Simulation summary

Formula, Method, Remark, Bond dissociation energy at 0 K [eV]
gas-phase dissociation BMeCl2 → BCl2 + CH3, PBE0-D3(BJ)//ωB97X-D3(BJ), not checked against measurements, 4.41